amorphous Al2O3 with 7.2 OH per nm², reaction [C4H12NSi]* + Mo(CO)6 → [C4H12NSi]Mo(CO)5* + CO at a full inhibitor layer of bis(dimethylamino)dimethylsilane (bound by SiMe2(NMe2)2 + H* → SiC4H12N* + C2H7N; 1.8 per nm²), 1.11 nm² cell / optB88-vdW//r2SCAN+rVV10 (remark: not checked against measurements; an unconfirmed saddle; one patch of a glass that a learned potential made; the slab has a lower form) / transition-state energy (relative to the separated reactants): 1.20 eV / activation barrier (from the adsorbed state): 1.91 eV
amorphous SiO2 with 4.1 OH/nm², reaction O-H* + Hf(MeCp)2Me(OMe) → O-Hf(MeCp)2Me* + MeOH (Hf(MeCp)2Me(OMe) = methoxo(methyl)bis(methylcyclopentadienyl)hafnium) at a full inhibitor layer of bis(dimethylamino)dimethylsilane (bound by SiMe2(NMe2)2 + H* → SiC4H12N* + C2H7N; 2.1 per nm²), 1.45 nm² supercell / optB88-vdW//r2SCAN+rVV10 (remark: not checked against measurements; one patch of a glass that a learned potential made; the slab has a lower form) / transition-state energy (relative to the separated reactants): 0.31 eV / activation barrier (from the adsorbed state): 1.59 eV / shift of the transition-state energy by the inhibitor (inhibited less uninhibited surface, each at its best site): 1.47 eV / reaction energy (from the separated reactants to the adsorbed products): 0.31 eV / reaction energy (from the separated reactants to the separated products): 0.65 eV
clean (110) surface of molybdenum, reaction [C2H5O]* + Ru(tmm)(CO)3 → [C2H5O]Ru(tmm)(CO)2* + CO (Ru(tmm)(CO)3 = tricarbonyl(trimethylenemethane)ruthenium) at a full inhibitor layer of ethanol (bound by EtOH → C2H5O* + ½ H2; 5.9 per nm²), 1.54 nm² supercell / rev-vdW-DF2//r2SCAN+rVV10 (remark: not checked against measurements; from a constrained structure, not a true saddle) / transition-state energy (relative to the separated reactants): 2.92 eV / activation barrier (from the adsorbed state): 3.27 eV
bare W(110), reaction [C4H3N]H* + HfCp(NMe2)3 → [C4H3N]Hf(C5H5)(NMe2)2* + HNMe2 (HfCp(NMe2)3 = (cyclopentadienyl)tris(dimethylamido)hafnium) at a full inhibitor layer of pyrrole (bound by pyrrole → C4H4N* + ½ H2; 4.7 per nm²), 1.48 nm² cell / rev-vdW-DF2//r2SCAN+rVV10 (remark: not checked against measurements; an unconfirmed saddle) / transition-state energy (relative to the separated reactants): 0.64 eV / activation barrier (from the adsorbed state): 1.57 eV
a-Si3N4 surface bearing 4.3 NH2 groups and 4.3 NH groups per nm², reaction [C11H19O2]* + RuO4 → [C11H19O2]O2RuO2* at a full inhibitor layer of 2,2,6,6-tetramethyl-3,5-heptanedione (enol) (bound by Hthd + NH2* → C11H19O2* + NH3; 1.7 per nm²), less one molecule per cell,, 1.16 nm² supercell / HSE06-D3(BJ)//r2SCAN+rVV10 (remark: not checked against measurements; its edge-sharing tetrahedra may be unusually reactive; one patch of a glass that a learned potential made; the reference layer relaxed to a lower form; the slab has a lower form) / transition-state energy (relative to the separated reactants): -0.30 eV / activation barrier (from the adsorbed state): 0.42 eV / reaction energy (from the separated reactants to the adsorbed products): -2.17 eV
amorphous TiO2 with 4.1 OH/nm², reaction Ru(tmm)(CO)3 → Ru(tmm)(CO)2* + CO (Ru(tmm)(CO)3 = tricarbonyl(trimethylenemethane)ruthenium) at a full inhibitor layer of (dimethylamino)trimethylsilane (bound by SiMe3(NMe2) + H* → SiC3H9* + C2H7N; 3.4 per nm²), less one molecule per cell,, 1.46 nm² supercell / ωB97M-V//r2SCAN+rVV10 (remark: not checked against measurements; one patch of a glass that a learned potential made) / transition-state energy (relative to the separated reactants): 1.03 eV / activation barrier (from the adsorbed state): 1.68 eV / reaction energy (from the separated reactants to the adsorbed products): 0.34 eV / reaction energy (from the separated reactants to the separated products): 0.60 eV
amorphous HfO2 with 6.7 OH/nm², reaction [C4H10O3P]H* + Hf(NMe2)4 → [C4H10O3P]Hf(NMe2)3* + HNMe2 (Hf(NMe2)4 = tetrakis(dimethylamido)hafnium) at a full inhibitor layer of butylphosphonic acid (bound by BuPO3H2 + OH* → PC4H10O3* + H2O; 3.3 per nm²), 1.19 nm² supercell / ωB97M-V//r2SCAN+rVV10 (remark: not checked against measurements; from a constrained structure, not a true saddle; one patch of a glass that a learned potential made; the top may be a constrained point on the way into the layer) / transition-state energy (relative to the separated reactants): -0.57 eV
organosilicate glass (SiCOH) with one methyl group to three Si (modelled as Si30C10O55H30), reaction Si-CH3 + NH3 → Si-NH2 + CH4 of one molecule with one Si-CH3 bond, at one 1.84 Å bond picked for a low transition state, with the attacked Si bonded to 3 O and 1 C, and the leaving C to 3 H and 1 Si at angles of 107°, 113° and 114° to the bond / PBE0-D3(BJ) on r2SCAN+rVV10 geometries (remark: barely checked against measurements; the glass is a bond-switching model; probably about 0.2 eV too low, to judge by coupled cluster on molecules) / transition-state energy (relative to the free gas and the empty glass): 1.89 eV / activation barrier (from the molecule's lowest state beside the bond): 1.88 eV
Cl-covered Si(001)-2×1 with rebonded SB steps, reaction SiH2(g) + Cl* → SiH2Cl* (insertion in a surface bond) at a surface Si atom that is rebonded to a step, 4.73 nm² cell / HSE06-D3(BJ)//r2SCAN+rVV10 with a ωB97M-V cluster correction (remark: not checked against measurements; a higher saddle may lie on the way; a structure isn't fully relaxed) / transition-state energy (relative to the separated reactants): -0.50 eV
hydrogenated a-SiC containing 42 atom % H (Si40C44H60 supercell), reaction Si-C + NH3 → Si-NH2 + H-C of one molecule with one Si-C bond, for cleavage of one typical Si–C bond of length 1.9 Å, Si center bound to 4 C, departing C bound to 2 H and 2 Si, angles at C of 106°, 108° and 109° to the bond / rev-vdW-DF2 on r2SCAN+rVV10 geometries (remark: barely checked against measurements; the glass is a bond-switching model; probably about 0.2 eV too low, to judge by coupled cluster on molecules) / transition-state energy (relative to the free gas and the empty glass): 3.58 eV / activation barrier (from the molecule's lowest state beside the bond): 3.50 eV
fluorinated bixbyite In2O3(111) with 10.1 F/nm², etch step *InF4 + *O + HF(g) + HF(g) → *InF4-F + *O-H + HF(g) (HF splitting its H-F bond over InF4 and O, with a second HF as the proton's relay), 1.78 nm² surface cell / RPBE//r2SCAN+rVV10 (remark: not checked against measurements; a barrierless path may exist; a higher saddle may lie on the way; the saddle covers only a later part of the step; the saddle may be that of another motion; the surface has many forms, and lower ones may exist) / transition-state energy (relative to the separated reactants): -0.22 eV
borophosphosilicate glass with three B and two P to 14 Si (modelled as Si28B6P4O75), reaction Si-O + H2O → Si-OH + H-O of one molecule with one Si-O bond, at one 1.61 Å bond picked as typical, with the attacked Si bonded to 4 O, and the leaving O to 2 Si at an angle of 144° to the bond / r2SCAN+rVV10 (remark: barely checked against measurements; the glass is a bond-switching model; probably about 0.2 eV too low, to judge by coupled cluster on molecules) / transition-state energy (relative to the free gas and the empty glass): 1.26 eV
hydrogenated amorphous silicon carbonitride (SiCN:H) with 39% H (modelled as Si36N22C28H54), reaction Si-N + NH3 → Si-NH2 + H-N of one molecule with one Si-N bond, at one 1.77 Å bond picked for a low transition state, with the attacked Si bonded to 2 N and 2 C, and the leaving N to 1 H and 2 Si at angles of 116° and 118° to the bond / r2SCAN on r2SCAN+rVV10 geometries (remark: barely checked against measurements; the glass is a bond-switching model; probably about 0.2 eV too low, to judge by coupled cluster on molecules) / transition-state energy (relative to the free gas and the empty glass): 0.95 eV / activation barrier (from the molecule's lowest state beside the bond): 1.20 eV
amorphous AlOF model, ligand transfer F* + AlCl(CH3)2 → CH3* + AlFCl(CH3), which hands CH3 to a top Al atom (originally bonded to 4 F and 2 O), 1.39 nm² surface cell / ωB97M-V//r2SCAN+rVV10 (remark: r2SCAN+rVV10 missed its lab check on barriers; a higher saddle may lie on the way; a lower path may exist; one site of one small amorphous model; the barrier may be largely the molecule's release from another site; the starting site has a lower form) / transition-state energy (relative to the separated reactants): 0.23 eV / reverse barrier (from the adsorbed products): 2.14 eV / overall barrier (largest rise from any state to a later one, desorption included): 2.22 eV
bare Ru(0001), reaction Hf(NMe2)4 → Hf(NMe2)3* + NMe2* (Hf(NMe2)4 = tetrakis(dimethylamido)hafnium) at a full inhibitor layer of methanethiol (bound by MeSH → CH3S* + ½ H2; 6.3 per nm²), 1.57 nm² cell / r2SCAN+rVV10 (remark: not checked against measurements; an unconfirmed saddle; the inhibitors move aside, over an unknown barrier) / transition-state energy (relative to the separated reactants): 1.46 eV / activation barrier (from the adsorbed state): 2.18 eV / shift of the transition-state energy by the inhibitor (inhibited less uninhibited surface, each at its best site): 4.65 eV
amorphous SiO2 with one OH group per six Si atoms (Si36O75H6 model), reaction Si-OH + HF → Si-F + H2O of one molecule with one Si-OH bond, attack at Si in 4-fold O coordination, leaving O attached to 1 H and 1 Si with a bond angle of 122°, at one 1.62 Å bond selected for a low-energy TS / rev-vdW-DF2 on r2SCAN+rVV10 geometries (remark: barely checked against measurements; the glass is a bond-switching model; probably about 0.2 eV too low, to judge by coupled cluster on molecules; the highest of 2 saddles; counted from a lower form of the glass) / transition-state energy (relative to the free gas and the empty glass): 0.43 eV
FSG (SiOF) with 7 at.% F (modeled as Si36F8O68), reaction Si-F + HF → Si-F + HF of one molecule with one Si-F bond, attack at Si bearing 1 F and 3 O, leaving F attached to 1 Si, one 1.59 Å bond chosen as representative / r2SCAN+rVV10 (remark: barely checked against measurements; the glass is a bond-switching model; probably about 0.2 eV too low, to judge by coupled cluster on molecules) / transition-state energy (relative to the free gas and the empty glass): 1.12 eV / activation barrier (from the molecule's lowest state beside the bond): 1.62 eV
hydroxylated m-ZrO2(-111) with 4.5 bridging OH/nm², reaction O-H* + HfCl4 → O-HfCl3* + HCl at a full inhibitor layer of aniline (bound by aniline + OH* → C6H6N* + H2O; 2.3 per nm²), 1.33 nm² supercell / r2SCAN+rVV10 (remark: not checked against measurements; an unconfirmed saddle) / transition-state energy (relative to the separated reactants): -1.72 eV / shift of the transition-state energy by the inhibitor (inhibited less uninhibited surface, each at its best site): 0.64 eV
non-crystalline SiBCN with 8 atom % H (represented by Si28B24N54C8H10), reaction B-N + HF → B-F + H-N of one molecule with one B-N bond, for one representative 1.43 Å B–N bond, attacked B coordinated by 3 N, leaving N by 3 B, at 111° and 123° to the breaking bond / rev-vdW-DF2 on r2SCAN+rVV10 geometries (remark: barely checked against measurements; the glass is a bond-switching model; this glass's gap and easiest reactions may be those of defects; probably about 0.2 eV too low, to judge by coupled cluster on molecules; the attacked bond doesn't fully break) / transition-state energy (relative to the free gas and the empty glass): 0.69 eV / activation barrier (from the molecule's lowest state beside the bond): 1.49 eV
(100)-(2×1) Si0.5Ge0.5 with one Cl on each dimer atom, etch step (*Si)2GeCl2 + Cl(g) → (*Si)GeCl3 + *Si• (Cl• breaking the Ge-Si back bond, from the Ge side; once the site has reacted with 1 Cl2), Ge site with initial d(Ge–Cl) = 2.14, 2.24 Å and d(Ge–Si) = 2.37, 2.46 Å, 1.22 nm² supercell / HSE06-D3(BJ)//r2SCAN+rVV10 (remark: this method missed its lab check on barriers; includes the strain of a crowded layer; its electronic state is in doubt; one random arrangement of the alloy; semilocal DFT tends to lower or remove radicals' barriers; the etchant has already bound at the start; the path was followed in a higher electronic state; the saddle may be that of another motion; without the halogen atom's spin-orbit coupling) / transition-state energy (relative to the separated reactants): -0.94 eV
sp²-bonded amorphous phase of BN, reaction B-N + H2 → B-H + H-N of one molecule with one B-N bond, for one representative 1.45 Å B–N bond, attacked B coordinated by 3 N, leaving N by 3 B, at 116° and 130° to the breaking bond / r2SCAN+rVV10 (remark: barely checked against measurements; the glass is a bond-switching model; probably about 0.2 eV too low, to judge by coupled cluster on molecules; the attacked bond doesn't fully break) / transition-state energy (relative to the free gas and the empty glass): 1.94 eV / activation barrier (from the molecule's lowest state beside the bond): 0.67 eV
clean TiN(100), reaction Ru(PhEt)(Et-chd) → Ru(PhEt)* + Et-chd* (Ru(PhEt)(Et-chd) = (1-ethyl-1,4-cyclohexadiene)(ethylbenzene)ruthenium) at a full inhibitor layer of 3-hexyne (bound by hexyne → C6H9* + ½ H2; 2.8 per nm²), 1.78 nm² supercell / r2SCAN+rVV10 (remark: not checked against measurements; from a constrained structure, not a true saddle) / transition-state energy (relative to the separated reactants): 3.18 eV / activation barrier (from the adsorbed state): 4.03 eV / shift of the transition-state energy by the inhibitor (inhibited less uninhibited surface, each at its best site): 3.07 eV
bare Pt(111), reaction Ru(tmm)(CO)3 → C7H5O3Ru* + H* (by C-H scission; Ru(tmm)(CO)3 = tricarbonyl(trimethylenemethane)ruthenium) at a full inhibitor layer of butanethiol (bound by BuSH → C4H9S* + ½ H2; 5.4 per nm²), less one molecule per cell,, 1.67 nm² cell / r2SCAN+rVV10 (remark: not checked against measurements; an unconfirmed saddle) / transition-state energy (relative to the separated reactants): 0.73 eV / activation barrier (from the adsorbed state): 1.30 eV / shift of the transition-state energy by the inhibitor (inhibited less uninhibited surface, each at its best site): 3.76 eV
clean (111) surface of copper, reaction Ru(tmm)(CO)3 → Ru(CO)3* + tmm* (Ru(tmm)(CO)3 = tricarbonyl(trimethylenemethane)ruthenium) at a full inhibitor layer of butylamine (bound by BuNH2 → C4H10N* + ½ H2; 6.1 per nm²), 1.48 nm² supercell / rev-vdW-DF2//r2SCAN+rVV10 (remark: not checked against measurements; a surface atom is drawn up, over an unknown barrier; from a constrained structure, not a true saddle; its electronic state is in doubt) / transition-state energy (relative to the separated reactants): 3.02 eV / activation barrier (from the adsorbed state): 3.26 eV / shift of the transition-state energy by the inhibitor (inhibited less uninhibited surface, each at its best site): 3.02 eV
model native oxide of Cu: Cu2O(100), bridging OH coverage 5.6 per nm², reaction Hf(NMe2)4 → Hf(NMe2)3* + NMe2* (Hf(NMe2)4 = tetrakis(dimethylamido)hafnium) at a full inhibitor layer of butylphosphonic acid (bound by BuPO3H2 + OH* → PC4H10O3* + H2O; 5.6 per nm²), 1.43 nm² supercell / r2SCAN+rVV10 (remark: not checked against measurements; a surface atom is drawn up, over an unknown barrier; an inhibitor lifts off the surface, over an unknown barrier; from a constrained structure, not a true saddle; includes a rearrangement of the surface; its electronic state is in doubt) / transition-state energy (relative to the separated reactants): 6.03 eV / activation barrier (from the adsorbed state): 6.59 eV
wurtzite CoO(0001) with 5.7 bridging OH per nm² (a model of cobalt's native oxide), reaction HfCl4 → HfCl3* + Cl* at a full inhibitor layer of aniline (bound by aniline + OH* → C6H6N* + H2O; 3.6 per nm²), 1.40 nm² cell / optB88-vdW//r2SCAN+rVV10 (remark: not checked against measurements; from a constrained structure, not a true saddle; the constraint may raise the top; this method nearly closes the oxide's gap) / transition-state energy (relative to the separated reactants): -2.05 eV / activation barrier (from the adsorbed state): 0.51 eV / shift of the transition-state energy by the inhibitor (inhibited less uninhibited surface, each at its best site): 0.50 eV
amorphous MgSiO3, reaction Mg-O + H2O → Mg-OH + H-O of one molecule with one Mg-O bond, mean over 2 typical bonds / PBE0-D3(BJ) on r2SCAN+rVV10 geometries (remark: barely checked against measurements; a learned potential made the glass; probably about 0.2 eV too low, to judge by coupled cluster on molecules; the search is unsure in glasses with a metal; many such bonds gave no path; the molecule may have easier ways to react; at some sites the attacked bond doesn't fully break; at some sites the product is barely a minimum) / transition-state energy (relative to the free gas and the empty glass): 0.77 eV